DFT results

Task: estimate the HSE06-D3(BJ) on r2SCAN+rVV10 geometries result for an isolated Cl2 molecule on defect-free, free-standing hexagonal bilayer SiO2 (remark: r2SCAN+rVV10 missed its lab check on the few such cases measured).
Answer: adsorption energy (in its physisorption well, negative if bound) -0.232 eV and energy relative to the free gas (in its well within the opening) 1.03 eV

Q: What does rev-vdW-DF2 on r2SCAN+rVV10 geometries give for one H2O molecule on free-standing monolayer h-BN with a six-atom hole (one ring) whose 6 rim atoms each carry one H (remark: r2SCAN+rVV10 missed its lab check on the few such cases measured)?
A: The adsorption energy (in its physisorption well, negative if bound) is -0.208 eV.